First-principles data

Formula & Symmetry & System & Functional & Remark & Surface energy σ [J/m^2] \\
\hline
NaPaO3 & P4/nmm & (103) surface & r2SCAN+rVV10 & - & 0.70 \\
LuCuSe$_2$(001) surface & C2/m, #12 & - & DFT (r2SCAN) & - & 0.34 \\
NaTaS$_2$(0001) surface & P6$_3$/mmc, #194 & - & DFT (r2SCAN) & - & 0.18 \\
Ba$_2$PdSn(001) surface & Pmmn, #59 & differently terminated & DFT (r2SCAN) & - & 0.44 \\
Zr$_2$GeSeS$_4$(11-20) surface & R3m, #160 & - & DFT (r2SCAN) & - & 0.73 \\
Mn$_2$Ni$_3$Ga(10-12) surface & P6$_3$/mmc, #194 & - & DFT (r2SCAN) & - & 1.90 \\
Ba$_2$CdSeO$_6$(100) surface & Fm-3m, #225 & - & DFT (r2SCAN) & - & 0.96 \\
BiCdZnO$_2$(PO$_4$) & Pnma, #62 & (301) face & DFT (PBEsol) & - & 0.67 \\
dimanganese phosphide(101) surface & Pnma, #62 & - & DFT (r2SCAN) & - & 1.68 \\
NbFe$_2$(331) surface & Fd-3m, #227 & - & DFT (r2SCAN) & - & 2.77 \\
Rb$_7$SrCe$_3$GdS$_{12}$(131) surface & P2, #3 & - & r2SCAN+rVV10 & may be polar & 0.48 \\
NiPtSi$_2$(11-1) surface & P2$_1$/m, #11 & spin-unpolarized & DFT (r2SCAN) & - & 1.45 \\
Zr$_4$C$_2$O(100) surface & C2/m, #12 & - & DFT (r2SCAN) & - & 1.77 \\
BiW$_2$S$_4$Cl$_3$(10-12) surface & P312, #149 & - & DFT (r2SCAN) & may be polar & 0.49 \\
Co$_5$Ni$_2$(31-1) surface & C2/m, #12 & - & DFT (r2SCAN) & - & 2.27 \\
KLa$_3$In$_2$Te$_3$(0001) surface & P3m1, #156 & - & r2SCAN+rVV10 & - & 0.48 \\
TcHg$_7$GeAs$_6$P$_6$(01-15) surface & R3, #146 & - & r2SCAN+rVV10 & perhaps lowered by a distortion & 0.32 \\
V$_4$RuPt$_7$(001) surface & Cmm2, #35 & - & DFT (LDA) & - & 2.73 \\
ScCuSb(10-13) surface & P6$_3$mc, #186 & - & DFT (PBEsol) & - & 1.20 \\
Cs$_2$SnTe$_3$(11-1) surface & C2/m, #12 & - & DFT (r2SCAN) & - & 0.10 \\
Mn$_3$Os$_2$Si(010) surface & Immm, #71 & - & DFT (r2SCAN) & - & 2.37 \\
MgZr$_2$Cu$_2$(101) surface & P4/mbm, #127 & - & DFT (r2SCAN) & - & 1.75 \\
silver(I) oxalate(011) surface & P2$_1$/c, #14 & - & DFT (r2SCAN) & perhaps lowered by a distortion & 0.54 \\
CaRhGe$_3$(110) surface & Pm-3n, #223 & - & DFT (r2SCAN) & perhaps lowered by a distortion & 0.92 \\